Calculated properties

RbClF2 (R-3m), on the lattice of CsClF2 by r2SCANh => calculated direct band gap 5.086 eV